Q: What does PW91 give for As1 Mn2 Sb1 (P-6m2) (remark: doubtful: it includes the strain energy of another functional's geometry)?
A: The energy of mixing from MnSb and MnAs in the P63/mmc structure is 32.89 meV/atom.

Task: estimate the PW91 result for Mn4SbAs3 (P-6m2) (remark: doubtful: it includes the strain energy of another functional's geometry).
Answer: energy of mixing from MnSb and MnAs in the P63/mmc structure 24.88 meV/atom